[HSE06 on r²SCAN+rVV10 geometries] layered hexagonal ZnO doped with 33.3 cat% Ca, held flat, stress-free, one quasi-random Zn32Ca16O48 cell (remark: not checked against measurements): valence-band-edge shift from the wurtzite phase, referenced to the anions = 0.09 eV, CBM relative to wurtzite CBM (aligned at the anions) = 0.03 eV
[HSE06 on r²SCAN+rVV10 geometries] zinc blende Ga0.75Sc0.25N doped with 12.5% In on the cation sites, stress-free, one quasi-random Ga30Sc12In6N48 cell (remark: not checked against measurements): valence-band-edge shift from the wurtzite phase, referenced to the anions = -0.14 eV, CBM relative to wurtzite CBM (aligned at the anions) = -0.20 eV
[HSE06 on r²SCAN+rVV10 geometries] sphalerite-type AlN with Mg and Sn occupying 4.17% and 4.17% of the cation sublattice, respectively, stress-free, one quasi-random Al44Mg2Sn2N48 cell (remark: not checked against measurements): valence-band-edge shift from the wurtzite phase, referenced to the anions = 0.56 eV, CBM relative to wurtzite CBM (aligned at the anions) = -0.60 eV
[HSE06 on r²SCAN+rVV10 geometries] planar-constrained layered hexagonal phase of GaN with 8.33% of the cations replaced by Zn and 8.33% of the anions by O, stress-free, one quasi-random Ga44Zn4N44O4 cell (remark: not checked against measurements): valence-band-edge shift from the wurtzite phase, referenced to the anions = 0.40 eV, CBM relative to wurtzite CBM (aligned at the anions) = 0.01 eV